First-principles data

[r2SCAN+rVV10] Ge3Se2S (space group Amm2), +0.8% biaxial strain in the (001) plane: largest Se–ligand distance in the first coordination shell = 2.762 Å, strain perpendicular to the (001) plane = -0.535 %
[DFT-HSE06] ZrSeTe (space group I212121), +1% uniaxial strain along [010]: largest Se–ligand distance in the first coordination shell = 2.530 Å, mean lateral strain ε_lat = -0.199 %
[DFT-r2SCAN] orthorhombic ordered Sb2Se0.5Te2.5 (space group Imm2, No. 44), at 1.5 GPa: largest Se–ligand distance in the first coordination shell = 3.134 Å, volume change = -3.166 %
[r2SCAN+D3(BJ)] orthorhombic SeO2Cl2 (space group Fdd2, No. 43), at 2 GPa: largest Se–ligand distance in the first coordination shell = 1.604 Å, volume change = -11.52 %
[r2SCAN+D3(BJ)] orthorhombic NbMoWReSe8 (space group Pmm2, No. 25): largest Se–ligand distance in the first coordination shell = 2.571 Å
[DFT-HSE06] monoclinic RuAsSe (space group P2_1, No. 4), +1% biaxial strain in the (001) plane: largest Se–ligand distance in the first coordination shell = 2.565 Å, strain perpendicular to the (001) plane = -0.481 %
[HSE06+D3] triclinic H3Se2 (space group P1, No. 1), at 2 GPa: largest Se–ligand distance in the first coordination shell = 1.489 Å, volume change = -19.68 %
[r2SCAN+D3(BJ)] Ta4SeS11 (space group Pm), +2% biaxial strain in the (010) plane: largest Se–ligand distance in the first coordination shell = 2.636 Å, strain perpendicular to the (010) plane = -0.489 %
[DFT-HSE06] KAg3ZrSe2S2 (space group Cmm2): largest Se–ligand distance in the first coordination shell = 2.745 Å
[HSE06+D3] monoclinic Mo3S4Se2 (space group Cm, No. 8), at 4 GPa: largest Se–ligand distance in the first coordination shell = 2.492 Å, volume change = -7.528 %
[DFT-PBEsol] CsPrCdSe3 (space group Cmcm), -1% biaxial strain in the (001) plane: largest Se–ligand distance in the first coordination shell = 2.979 Å, strain perpendicular to the (001) plane = 0.319 %
[r2SCAN+rVV10] Mg2Ge2Se3Te3 (space group Cm), +1% biaxial strain in the (001) plane: largest Se–ligand distance in the first coordination shell = 3.392 Å, strain perpendicular to the (001) plane = -1.729 %
[r2SCAN+D3(BJ)] orthorhombic tantalum(IV) selenide (space group Fmm2, No. 42), +1% biaxial strain in the (010) plane: largest Se–ligand distance in the first coordination shell = 2.602 Å, strain perpendicular to the (010) plane = -0.247 %
[HSE06+D3] monoclinic In5GaSe6 (space group Cm, No. 8), +2% biaxial strain in the (001) plane: largest Se–ligand distance in the first coordination shell = 2.678 Å, strain perpendicular to the (001) plane = -1.501 %
[DFT-r2SCAN] triclinic Cd2Hg4Se3S3 (space group P1, No. 1), +1% biaxial strain in the (010) plane: largest Se–ligand distance in the first coordination shell = 2.695 Å, strain perpendicular to the (010) plane = -1.063 %
[r2SCAN+D3(BJ)] monoclinic Hf2Sn3Se10 (space group C2/m, No. 12), +1.5% biaxial strain in the (001) plane: largest Se–ligand distance in the first coordination shell = 2.742 Å, strain perpendicular to the (001) plane = -0.893 %
[DFT-r2SCAN] Zn3SSeTe (space group Imm2), -1.5% uniaxial strain along [010]: largest Se–ligand distance in the first coordination shell = 2.462 Å, mean lateral strain ε_lat = 0.442 %
[r2SCAN+D3(BJ)] monoclinic TaPtS2Se2 (space group P2/m, No. 10), at 8 GPa: largest Se–ligand distance in the first coordination shell = 2.566 Å, volume change = -12.71 %
[DFT-PBEsol] CoCr2Se4 (space group C2/m), -1.5% biaxial strain in the (001) plane: largest Se–ligand distance in the first coordination shell = 2.550 Å, strain perpendicular to the (001) plane = 0.219 %
[r2SCAN+rVV10] monoclinic PbBi2Te2Se2 (space group P2/m, No. 10), +3% uniaxial strain along [100]: largest Se–ligand distance in the first coordination shell = 3.263 Å, mean lateral strain ε_lat = -0.976 %
[r2SCAN+D3(BJ)] monoclinic V2Se3 (space group C2/m, No. 12), -1.6% uniaxial strain along [010]: largest Se–ligand distance in the first coordination shell = 2.549 Å, mean lateral strain ε_lat = 0.287 %
[DFT-r2SCAN] monoclinic ordered Y2Se0.5Te2.5 (space group C2/m, No. 12), +2.4% biaxial strain in the (010) plane: largest Se–ligand distance in the first coordination shell = 3.198 Å, strain perpendicular to the (010) plane = -1.089 %
[r2SCAN+rVV10] monoclinic PdGeS2Se (space group C2/m, No. 12), -0.75% biaxial strain in the (010) plane: largest Se–ligand distance in the first coordination shell = 2.440 Å, strain perpendicular to the (010) plane = 0.194 %
[r2SCAN+rVV10] monoclinic HfTaSeTe3 (space group Pm, No. 6), +2% biaxial strain in the (001) plane: largest Se–ligand distance in the first coordination shell = 2.659 Å, strain perpendicular to the (001) plane = -1.270 %